Calculated properties

DFT-LDA gives a neutral Ag vacancy (site 3 of 3) in Ag3Al5 in P4mm (32-atom cell) a density of electronic states g(E) within roughly 0.4 eV on either side of the Fermi level of 0.312 states/eV per atom.
r²SCAN predicts that K substituting for Ba (next to 1 Cu and 3 Ga) in Ba8CuGa2 in C2/m (6.25% K) has an a of 21.20 angstrom, a unit-cell edge length b of 5.684 angstrom, a lattice parameter c of 8.090 angstrom, a mean distance between the dopant and its 4 nearest neighbours of 3.710 angstrom and a volumetric strain based on volume per atom of -0.012 %.